DFT results

When the Tlᵢ⁰ defect in TlFeS₂ [C2/m, no. 12] (32-site supercell) is calculated with DFT (PBEsol) (remark: doubtful), the net spin magnetisation per cell is 0.000 μB and the max. atomic spin moment ms is 0.520 μB.